First-principles data

Crystal  Symmetry  Method  Result  experiment
MgCr2V2S8  Imm2  HSE  theoretical minimum vertical gap between the valence and conduction bands 0.79 eV  -
MgIrNbO₆  P4₂nm  HSE  theoretical minimum vertical gap between the valence and conduction bands 1.57 eV  -
SrCoAs₂O₇  P2₁/c  HSE  theoretical minimum vertical gap between the valence and conduction bands 4.22 eV  -
VOF  P2₁/c  HSE  theoretical minimum vertical gap between the valence and conduction bands 2.51 eV  -
KAgZnCl₄  P2₁/m  r2SCAN+rVV10  theoretical minimum vertical gap between the valence and conduction bands 3.71 eV  -
Rb₃KMg₂H₈  P-3m1  HSE  theoretical minimum vertical gap between the valence and conduction bands 5.18 eV; theoretical E_g^SOC 4.94 eV  -
KThO(AsO₄)  C2/c  HSE  theoretical minimum vertical gap between the valence and conduction bands 4.56 eV; theoretical E_g^SOC 4.43 eV; theoretical lowest direct energy gap with spin–orbit effects 4.43 eV  -
Rb2MnS3  Cmce  HSE  theoretical minimum vertical gap between the valence and conduction bands 0.82 eV  -
C9H15NOS  P-1  HSE  theoretical minimum vertical gap between the valence and conduction bands 4.69 eV; theoretical E_g^SOC 4.56 eV  -
TlPbNpBr₆  Cc  HSE  theoretical minimum vertical gap between the valence and conduction bands 3.23 eV  -
Ni₃Cr(PO₄)₄  Pm  HSE  theoretical minimum vertical gap between the valence and conduction bands 0.69 eV  -
LiBH2  Cm  HSE  theoretical minimum vertical gap between the valence and conduction bands 3.75 eV; theoretical E_g^SOC 3.43 eV  -
NaMnMoF₆  P-31c  HSE  theoretical minimum vertical gap between the valence and conduction bands 4.37 eV  -
NbVCo2Si2  Pm  HSE  theoretical minimum vertical gap between the valence and conduction bands 1.51 eV; theoretical E_g^SOC 1.44 eV  -
AgC₅O₃NH₄S  C2  HSE  theoretical minimum vertical gap between the valence and conduction bands 3.77 eV; theoretical E_g^SOC 3.70 eV  -
Cu₃ZnF₇  R3m  HSE  theoretical minimum vertical gap between the valence and conduction bands 0.49 eV  -
CsAlP2Se3S4  C2  HSE  theoretical minimum vertical gap between the valence and conduction bands 3.17 eV; theoretical E_g^SOC 3.08 eV  -
Rb₂ScPuO₆  Fm-3m  HSE  theoretical minimum vertical gap between the valence and conduction bands 2.84 eV  -
CsK₂Na₃Br₆  C2/m  HSE  theoretical minimum vertical gap between the valence and conduction bands 5.35 eV; theoretical E_g^SOC 5.20 eV; theoretical lowest direct energy gap with spin–orbit effects 5.20 eV  -
Ac₃O₄I  P4/mmm  HSE  theoretical minimum vertical gap between the valence and conduction bands 4.09 eV; theoretical E_g^SOC 3.81 eV; theoretical lowest direct energy gap with spin–orbit effects 3.94 eV  -
CsNaZnS₂  C2/c  HSE  theoretical minimum vertical gap between the valence and conduction bands 3.66 eV; theoretical E_g^SOC 3.65 eV  -
NbMn2P12  C2/c  HSE  theoretical minimum vertical gap between the valence and conduction bands 1.15 eV  -
Cs₃CuCl₄  Pmn2₁  r2SCAN+rVV10  theoretical minimum vertical gap between the valence and conduction bands 2.87 eV  -
NiF₂  Pbcn  HSE  theoretical minimum vertical gap between the valence and conduction bands 6.16 eV  NiF2 (P42/mnm): band gap = 9.0 eV